DFT results

formula & symmetry & case & method & result \\
\hline
SbTeI & Pnma & carriers: electrons & HSE06 & HSE06 conduction-band effective mass in the light-mass direction 0.24 m_0; m$_{e}$* (HSE06, heaviest direction) 0.95 m_0; assured DOS mass m$_{d}$* for electrons from HSE06 0.70 m_0; N$_{v}$*K* (electrons, HSE06) 4.3; assured electron complexity factor (HSE06) 1.4; HSE06 minimum direct CB1–CB2 splitting near the CBM 0.00 eV \\
AlGeO3 & P-31m & carriers: both & HSE06 & HSE06 conduction-band effective mass in the light-mass direction 0.35 m_0; m$_{e}$* (HSE06, heaviest direction) 0.49 m_0; assured DOS mass m$_{d}$* for electrons from HSE06 0.43 m_0; N$_{v}$*K* (electrons, HSE06) 1; assured electron complexity factor (HSE06) 1; HSE06 minimum direct CB1–CB2 splitting near the CBM 2.16 eV \\
thallium strontium telluride (Tl$_{2}$SrTe$_{2}$) & R$\bar{3}$m, #166 & carriers: both & HSE06 & HSE06 conduction-band effective mass in the light-mass direction 0.31 m_0; m$_{e}$* (HSE06, heaviest direction) 0.44 m_0; assured DOS mass m$_{d}$* for electrons from HSE06 1.26 m_0; N$_{v}$*K* (electrons, HSE06) 7; assured electron complexity factor (HSE06) 7; HSE06 minimum direct CB1–CB2 splitting near the CBM 0.46 eV \\
SiP (silicon phosphide) & P$\bar{6}$2c, #190 & carriers: electrons & HSE06 & HSE06 conduction-band effective mass in the light-mass direction 0.28 m_0; m$_{e}$* (HSE06, heaviest direction) 19.25 m_0; assured DOS mass m$_{d}$* for electrons from HSE06 3.07 m_0; N$_{v}$*K* (electrons, HSE06) 20.1; assured electron complexity factor (HSE06) 20.1; HSE06 minimum direct CB1–CB2 splitting near the CBM 0.00 eV \\
Cu1 Lu1 Te4 Zn2 & #160 & carriers: electrons & HSE06 & HSE06 conduction-band effective mass in the light-mass direction 0.33 m_0; m$_{e}$* (HSE06, heaviest direction) 2.37 m_0; n-type DOS effective mass m$_{d}$* at the HSE06 level 1.60 m_0; assured DOS mass m$_{d}$* for electrons from HSE06 1.60 m_0; N$_{v}$*K* (electrons, HSE06) 6.4; assured electron complexity factor (HSE06) 6.4 \\
antiperovskite Sr$_{3}$GeO & Pnma, #62 & carriers: both & HSE06 & HSE06 conduction-band effective mass in the light-mass direction 0.15 m_0; m$_{e}$* (HSE06, heaviest direction) 0.45 m_0; n-type DOS effective mass m$_{d}$* at the HSE06 level 0.28 m_0; assured DOS mass m$_{d}$* for electrons from HSE06 0.28 m_0; N$_{v}$*K* (electrons, HSE06) 1.1; assured electron complexity factor (HSE06) 1.1 \\
zinc tin oxide (ZnSnO$_{2}$) & Pnnm, #58 & carriers: electrons & HSE06 & HSE06 conduction-band effective mass in the light-mass direction 0.28 m_0; m$_{e}$* (HSE06, heaviest direction) 0.45 m_0; assured DOS mass m$_{d}$* for electrons from HSE06 0.59 m_0; N$_{v}$*K* (electrons, HSE06) 2.1; assured electron complexity factor (HSE06) 2; HSE06 minimum direct CB1–CB2 splitting near the CBM 0.04 eV \\
ScSbSe$_{3}$ & Pnma, #62 & carriers: electrons & HSE06 & HSE06 conduction-band effective mass in the light-mass direction 0.21 m_0; m$_{e}$* (HSE06, heaviest direction) 2.25 m_0; assured DOS mass m$_{d}$* for electrons from HSE06 0.73 m_0; N$_{v}$*K* (electrons, HSE06) 2; assured electron complexity factor (HSE06) 2; HSE06 minimum direct CB1–CB2 splitting near the CBM 0.18 eV \\
Cd3Te2S & P31m & carriers: both & HSE06 & HSE06 conduction-band effective mass in the light-mass direction 0.12 m_0; m$_{e}$* (HSE06, heaviest direction) 0.14 m_0; assured DOS mass m$_{d}$* for electrons from HSE06 0.13 m_0; N$_{v}$*K* (electrons, HSE06) 0.9; assured electron complexity factor (HSE06) 0.9; HSE06 minimum direct CB1–CB2 splitting near the CBM 1.52 eV \\
cesium silver telluride (CsAgTe) & C2/m, #12 & carriers: both & HSE06 & HSE06 conduction-band effective mass in the light-mass direction 0.17 m_0; m$_{e}$* (HSE06, heaviest direction) 0.43 m_0; assured DOS mass m$_{d}$* for electrons from HSE06 0.24 m_0; N$_{v}$*K* (electrons, HSE06) 1; assured electron complexity factor (HSE06) 1; HSE06 minimum direct CB1–CB2 splitting near the CBM 0.42 eV \\
CdMgGeO$_{4}$ & Pnma, #62 & carriers: electrons & HSE06 & HSE06 conduction-band effective mass in the light-mass direction 0.33 m_0; m$_{e}$* (HSE06, heaviest direction) 0.34 m_0; n-type DOS effective mass m$_{d}$* at the HSE06 level 0.33 m_0; assured DOS mass m$_{d}$* for electrons from HSE06 0.33 m_0; N$_{v}$*K* (electrons, HSE06) 1; assured electron complexity factor (HSE06) 1 \\
Bi$_{2}$LaTe$_{4}$I & P3m1, #156 & carriers: electrons & HSE06 & HSE06 conduction-band effective mass in the light-mass direction 0.17 m_0; m$_{e}$* (HSE06, heaviest direction) 1.05 m_0; assured DOS mass m$_{d}$* for electrons from HSE06 0.40 m_0; N$_{v}$*K* (electrons, HSE06) 2.2; assured electron complexity factor (HSE06) 2.2; HSE06 minimum direct CB1–CB2 splitting near the CBM 0.07 eV \\
ScGeTe3 & R-3 & carriers: electrons & HSE06 & HSE06 conduction-band effective mass in the light-mass direction 0.43 m_0; assured DOS mass m$_{d}$* for electrons from HSE06 2.94 m_0; N$_{v}$*K* (electrons, HSE06) 9.6; assured electron complexity factor (HSE06) 9.6; HSE06 minimum direct CB1–CB2 splitting near the CBM 0.77 eV; minimum vertical separation between the two lowest conduction bands near the CBM (HSE06, up to 5 eV) 0.77 eV \\
ordered Hf$_{0.5}$Ti$_{0.5}$S$_{3}$ & P$\bar{1}$, #2 & carriers: electrons & HSE06 & HSE06 conduction-band effective mass in the light-mass direction 0.35 m_0; m$_{e}$* (HSE06, heaviest direction) 4.66 m_0; assured DOS mass m$_{d}$* for electrons from HSE06 1.20 m_0; N$_{v}$*K* (electrons, HSE06) 1.9; assured electron complexity factor (HSE06) 1.9; HSE06 minimum direct CB1–CB2 splitting near the CBM 0.43 eV \\
Ba2ZnP2 & Ibam & carriers: both & HSE06 & HSE06 conduction-band effective mass in the light-mass direction 0.29 m_0; m$_{e}$* (HSE06, heaviest direction) 0.94 m_0; n-type DOS effective mass m$_{d}$* at the HSE06 level 0.56 m_0; assured DOS mass m$_{d}$* for electrons from HSE06 0.56 m_0; N$_{v}$*K* (electrons, HSE06) 1.1; assured electron complexity factor (HSE06) 1.1 \\
InO(NO3) & I-4 & carriers: electrons & HSE06 & HSE06 conduction-band effective mass in the light-mass direction 0.44 m_0; m$_{e}$* (HSE06, heaviest direction) 1.04 m_0; n-type DOS effective mass m$_{d}$* at the HSE06 level 0.74 m_0; assured DOS mass m$_{d}$* for electrons from HSE06 0.74 m_0; N$_{v}$*K* (electrons, HSE06) 1.1; assured electron complexity factor (HSE06) 1.1 \\
In$_{2}$Se$_{3}$ (indium(III) selenide) & Cm, #8 & carriers: both & HSE06 & HSE06 conduction-band effective mass in the light-mass direction 0.20 m_0; m$_{e}$* (HSE06, heaviest direction) 13.18 m_0; assured DOS mass m$_{d}$* for electrons from HSE06 0.49 m_0; N$_{v}$*K* (electrons, HSE06) 1.3; assured electron complexity factor (HSE06) 1.3; HSE06 minimum direct CB1–CB2 splitting near the CBM 0.13 eV \\
zinc beryllium telluride (ZnBe$_{5}$Te$_{6}$) & P3m1, #156 & - & HSE06 & HSE06 conduction-band effective mass in the light-mass direction 0.32 m_0; m$_{e}$* (HSE06, heaviest direction) 1.73 m_0; HSE06 minimum direct CB1–CB2 splitting near the CBM 0.09 eV; assured DOS mass m$_{d}$* for electrons from HSE06 1.78 m_0; minimum vertical separation between the two lowest conduction bands near the CBM (HSE06, up to 5 eV) 0.09 eV \\
lithium mercury telluride (Li$_{2}$HgTe$_{2}$) & Fdd2, #43 & carriers: both & HSE06 & HSE06 conduction-band effective mass in the light-mass direction 0.21 m_0; m$_{e}$* (HSE06, heaviest direction) 0.38 m_0; assured DOS mass m$_{d}$* for electrons from HSE06 0.23 m_0; N$_{v}$*K* (electrons, HSE06) 0.9; assured electron complexity factor (HSE06) 0.9; HSE06 minimum direct CB1–CB2 splitting near the CBM 0.09 eV \\
ordered Mg$_{0.25}$Cd$_{0.25}$Zn$_{0.5}$Te & I$\bar{4}$2m, #121 & carriers: both & HSE06 & HSE06 conduction-band effective mass in the light-mass direction 0.14 m_0; m$_{e}$* (HSE06, heaviest direction) 0.15 m_0; assured DOS mass m$_{d}$* for electrons from HSE06 0.14 m_0; N$_{v}$*K* (electrons, HSE06) 0.9; assured electron complexity factor (HSE06) 0.9; HSE06 minimum direct CB1–CB2 splitting near the CBM 0.96 eV \\
orthorhombic germanium monosulfide & Pnma, #62 & carriers: electrons & HSE06 & HSE06 conduction-band effective mass in the light-mass direction 0.10 m_0; m$_{e}$* (HSE06, heaviest direction) 0.75 m_0; assured DOS mass m$_{d}$* for electrons from HSE06 0.20 m_0; N$_{v}$*K* (electrons, HSE06) 1.5; assured electron complexity factor (HSE06) 1.5; HSE06 minimum direct CB1–CB2 splitting near the CBM 1.29 eV \\
Zr2Se5S & Pm & carriers: electrons & HSE06 & HSE06 conduction-band effective mass in the light-mass direction 0.12 m_0; m$_{e}$* (HSE06, heaviest direction) 4.29 m_0; assured DOS mass m$_{d}$* for electrons from HSE06 1.06 m_0; N$_{v}$*K* (electrons, HSE06) 5.4; assured electron complexity factor (HSE06) 5.4; HSE06 minimum direct CB1–CB2 splitting near the CBM 0.20 eV \\
ZnInGaO$_{4}$ (indium gallium zinc oxide) & Imma, #74 & carriers: electrons & HSE06 & HSE06 conduction-band effective mass in the light-mass direction 0.25 m_0; m$_{e}$* (HSE06, heaviest direction) 0.27 m_0; assured DOS mass m$_{d}$* for electrons from HSE06 0.25 m_0; N$_{v}$*K* (electrons, HSE06) 1; assured electron complexity factor (HSE06) 1; minimum vertical separation between the two lowest conduction bands near the CBM (HSE06, up to 5 eV) 3.71 eV \\
ScSbSe$_{2}$S & I4/m, #87 & carriers: electrons & HSE06 & HSE06 conduction-band effective mass in the light-mass direction 0.25 m_0; m$_{e}$* (HSE06, heaviest direction) 8.49 m_0; assured DOS mass m$_{d}$* for electrons from HSE06 1.50 m_0; N$_{v}$*K* (electrons, HSE06) 3.1; assured electron complexity factor (HSE06) 3.1; HSE06 minimum direct CB1–CB2 splitting near the CBM 0.04 eV \\
ordered Sr$_{4}$Sb$_{2}$Se$_{0.5}$S$_{0.5}$ & I$\bar{4}$, #82 & carriers: both & HSE06 & HSE06 conduction-band effective mass in the light-mass direction 0.17 m_0; m$_{e}$* (HSE06, heaviest direction) 0.81 m_0; n-type DOS effective mass m$_{d}$* at the HSE06 level 0.40 m_0; assured DOS mass m$_{d}$* for electrons from HSE06 0.40 m_0; N$_{v}$*K* (electrons, HSE06) 1.2; assured electron complexity factor (HSE06) 1.2 \\
ordered TlI$_{0.5}$Cl$_{0.5}$ & I$\bar{4}$m2, #119 & carriers: electrons & HSE06 & HSE06 conduction-band effective mass in the light-mass direction 0.34 m_0; m$_{e}$* (HSE06, heaviest direction) 0.46 m_0; assured DOS mass m$_{d}$* for electrons from HSE06 0.72 m_0; N$_{v}$*K* (electrons, HSE06) 2.7; assured electron complexity factor (HSE06) 2.7; HSE06 minimum direct CB1–CB2 splitting near the CBM 0.48 eV \\